According to r2SCAN, SrNiSi3 [I4mm, no. 107] has a density ρ of 4.50 g/cm3, an E_hull (compound itself excluded from the hull) of 15 meV/atom, an atomisation energy per atom of 4.54 eV/atom and a N(E_F) of 0.31 per eV per atom.
At the r2SCAN level, SmTaO4 [C2/c] shows a high-frequency dielectric constant ε_∞ of 4.30, a wavenumber of the lowest optical phonon at the Γ point of 106 cm^-1, a highest phonon frequency at Γ with the non-analytical term correction of 832 cm^-1 and a mean wavenumber of the polar vibrational modes of 180 cm^-1.
At the HSE06 level, TlBH4 (thallium borohydride) [Pnma, no. 62] shows a theoretical lowest direct bandgap of 4.54 eV.
At the r2SCAN level, NaLiS [P4/nmm] shows a net magnetic moment μ of 0.00 μ_B/atom.
According to r2SCAN, Li3Cu2SbO6 [C2/c, no. 15] has an average volume per atom of 10.0 Å3/atom.
At the r2SCAN+rVV10 level, Li2CaGe2 [R-3m, no. 166] shows a density ρ of 3.32 g/cm3, an E_hull (compound itself excluded from the hull) of 20 meV/atom, an atomisation energy per atom of 3.25 eV/atom and a N(E_F) of 0.19 per eV per atom.
According to r2SCAN, Ag3TaTe4 [P-43m, no. 215] has an average volume per atom of 33.5 Å3/atom.
According to r2SCAN, ScNb2Zn2 [I4/mmm] has a ΔE_f of -0.10 eV/atom.
At the r2SCAN+rVV10 level, LiMnAs [P4/nmm, no. 129] shows an electron DOS mass of 5.39 m0, an electron effective mass in the lightest direction of 1.58 m0, a m*_e along the heaviest axis of 4.55 m0, an energy of the next band above the CBM at the same k-point, relative to the CBM of 0.00 eV, a m*_DOS,h of 2.44 m0 and a minimum eigenvalue of the hole effective-mass tensor of 0.61 m0.
According to r2SCAN, TiTcH3 [P4/nmm, no. 129] has a theoretical band gap E_g of 0.00 eV.
At the r2SCAN+rVV10 level, NH4Na2I3 [Imm2, no. 44] shows a theoretical lowest direct bandgap of 4.17 eV.
At the r2SCAN+rVV10 level, NbPd2 [Immm] shows a largest principal plasma frequency of 7.19 eV and a range of the plasma energy ħω_p over all directions (highest minus lowest) of 2.69 eV.